Task: estimate the DFT-r2SCAN result for Y6N7 [Cm].
Answer: mass density 5.63 g/cm3, cohesive energy (E_coh) 6.16 eV atom⁻¹ and DOS(E_F) 0.152 per eV per atom

Q: What does DFT-r2SCAN give for Cs2Cd3Te4(011) [Ibam, orthorhombic]?
A: The specific surface energy is 0.2 J m⁻².

Q: What does DD-r2SCANH with spin-orbit coupling give for Hg3Zn3Se4S2 [Fdd2, orthorhombic]?
A: The calculated energy band gap is 1.2 eV.

Task: estimate the r2SCAN+rVV10 result for Pa2CF [R-3m].
Answer: shear modulus μ 78 GPa and Young's modulus 196 GPa

Task: estimate the DFT-HSE06 result for MgSn(CO3)2 [R-3, rhombohedral].
Answer: calculated smallest direct gap 5.03 eV, mass density 3.79 g/cm3 and formation energy with respect to competing phases 72 meV/atom

Task: estimate the DFT-r2SCAN result for Ca2CdO3(010) [Fddd, orthorhombic].
Answer: E_vac − E_VBM 4.5 eV

Q: What does DFT-r2SCAN give for rhodium silicide (RhSi) [Pnma, orthorhombic]?
A: The surface energy weighted by Wulff facet area fractions is 1.88 J m⁻², the fractional area of the dominant set of symmetry-equivalent faces on the Wulff polyhedron is 36 %, the flatness of the minimum-surface-energy crystal shape is 1.32, the Wulff shape elongation is 1.04, the ECS sphericity is 0.93 and the energy of formation of a 5 nm nanocrystal is -0.635 eV atom⁻¹.

Q: What does DFT-r2SCAN give for ZnBe4S5 [I-4, tetragonal]?
A: The conduction-band density of states effective mass is 0.76 m_0, the hole DOS mass is 2.32 m_0, the minimum CB to CB+1 separation ΔE_min around the CBM is 1.06 eV, the smallest principal value of the conduction-band effective mass tensor is 0.35 m_0, the heaviest principal electron mass is 0.44 m_0 and the energy separation between the CBM and the opposite-spin conduction band edge is 0.00 eV.

Q: What does DFT-r2SCAN give for Chevrel-phase PrMo6S8?
A: The mass density is 5.77 g/cm3, the formation energy with respect to competing phases is -52 meV/atom and the DOS(E_F) is 0.40 per eV per atom.

Task: estimate the DFT-HSE06 result for Cu2SiSe3 [Cc].
Answer: ΔH_f -0.4 eV atom⁻¹

Task: estimate the DFT-HSE06 result for BaLa2In2O7 [P4_2/mnm, tetragonal].
Answer: calculated smallest direct gap 4.10 eV, calculated energy gap including spin-orbit interaction 4.10 eV, mass density 6.89 g/cm3 and formation energy with respect to competing phases -1 meV/atom

Q: What does r2SCAN+rVV10 give for BiGeTe3 [P-31m, trigonal]?
A: The mass density is 6.48 g/cm3, the formation energy with respect to competing phases is -28 meV/atom and the cohesive energy (E_coh) is 3.01 eV atom⁻¹.